Compound & Space group & Functional & Lowest optical phonon at the zone centre (negative if imaginary) [cm⁻¹] \\
\hline
Al$_{3}$As$_{2}$Sb & P3m1 & DFT-LDA & 53.97 \\